{"compound": "Sb-substituted cubic SrTiO3 (Pm-3m) ([Sb] = 2.1×10²¹ cm⁻³, 12.5% of Ti sites)", "system": "neutral dopants arranged periodically, fixed undoped r2SCAN cell, without spin-orbit interaction", "method": "HSE06 on r2SCAN geometries", "remark": "not checked against measurements; forms that distort the whole host were lower", "dopant scattering potential for electrons (rms matrix element times cell volume, between states 0.80 Å⁻¹ apart and 0.09 eV from the band edge) [eV Å³]": 110}
{"compound": "InAs (F-43m) with Al replacing 3.12% of the In atoms (5.6×10²⁰ cm⁻³)", "system": "regular array of uncharged dopant atoms, r2SCAN+rVV10-optimized cell of the undoped host, spin-orbit effects omitted", "method": "LAK on r2SCAN geometries", "remark": "not checked against measurements", "dopant scattering potential for electrons (rms matrix element times cell volume, between states 0.90 Å⁻¹ apart and 1.27 eV from the band edge) [eV Å³]": 40}
{"compound": "GaAs (F-43m) with Y replacing 3.12% of the Ga atoms (6.9×10²⁰ cm⁻³)", "system": "neutral dopants arranged periodically, fixed undoped r2SCAN cell, without spin-orbit interaction", "method": "TASK on r2SCAN geometries", "remark": "not checked against measurements", "dopant scattering potential for electrons (rms matrix element times cell volume, between states 0.96 Å⁻¹ apart and 0.42 eV from the band edge) [eV Å³]": 55}
{"compound": "GaN (P63mc) with B on 1.39% of the Ga sites (6.1×10²⁰ cm⁻³)", "system": "periodic array of neutral dopants, at the undoped r2SCAN lattice, no spin-orbit coupling", "method": "r2SCAN", "remark": "not checked against measurements", "dopant scattering potential for electrons (rms matrix element times cell volume, between states 0.40 Å⁻¹ apart and 0.65 eV from the band edge) [eV Å³]": 34}
{"compound": "Ga-site-doped GaN (P63mc, [In]/([In]+[Ga]) = 6.25%, N_In = 2.7×10²¹ cm⁻³)", "system": "neutral dopants arranged periodically, fixed undoped r2SCAN cell, without spin-orbit interaction", "method": "HSE06 on r2SCAN geometries", "remark": "not checked against measurements", "dopant scattering potential for electrons (rms matrix element times cell volume, between states 0.61 Å⁻¹ apart and 1.21 eV from the band edge) [eV Å³]": 42}
{"compound": "heavily Sn-doped diamond (Fd-3m, doping concentration 1.4 × 10²¹ cm⁻³, 0.781% of C lattice sites)", "system": "neutral dopants arranged periodically, fixed undoped r2SCAN cell, without spin-orbit interaction", "method": "r2SCAN", "remark": "not checked against measurements", "dopant scattering potential for electrons (rms matrix element times cell volume, between states 0.88 Å⁻¹ apart and 0.00 eV from the band edge) [eV Å³]": 12}
{"compound": "Te-doped 2H-MoS2 (P63/mmc, 6.25% of S sites substituted, 2.3×10²¹ cm⁻³)", "system": "bulk layered material, ordered neutral dopants, lattice constants fixed at pristine r2SCAN+rVV10 values, SOC neglected", "method": "r2SCAN on r2SCAN+rVV10 geometries", "remark": "not checked against measurements", "dopant scattering potential for electrons (rms matrix element times cell volume, between states 1.14 Å⁻¹ apart and 0.02 eV from the band edge) [eV Å³]": 15}
{"compound": "rutile GeO2 (P42/mnm) with Hf at 4.17% of the Ge positions and a dopant density of 1.5 × 10²¹ /cm³", "system": "neutral dopants arranged periodically, fixed undoped r2SCAN cell, without spin-orbit interaction", "method": "r2SCAN", "remark": "not checked against measurements", "dopant scattering potential for electrons (rms matrix element times cell volume, between states 0.73 Å⁻¹ apart and 1.54 eV from the band edge) [eV Å³]": 30}
{"compound": "Pmc21 MgZnO2 doped with 2.6×10^21 cm^-3 Cl on O sites (6.25% substitution)", "system": "ordered alloy, periodic array of neutral dopants, site beside 2 Mg and 2 Zn, at the undoped r2SCAN lattice, site symmetry m, no spin-orbit coupling", "method": "TASK on r2SCAN geometries", "remark": "not checked against measurements; another form is close in energy, and other methods may prefer it", "dopant scattering potential for electrons (rms matrix element times cell volume, between states 0.96 Å⁻¹ apart and 1.88 eV from the band edge) [eV Å³]": 26}
{"compound": "AlAs (F-43m) with Te replacing 3.12% of the As atoms (6.8×10²⁰ cm⁻³)", "system": "neutral dopants arranged periodically, fixed undoped r2SCAN cell, without spin-orbit interaction", "method": "TASK on r2SCAN geometries", "remark": "not checked against measurements", "dopant scattering potential for electrons (rms matrix element times cell volume, between states 1.11 Å⁻¹ apart and 0.00 eV from the band edge) [eV Å³]": 97}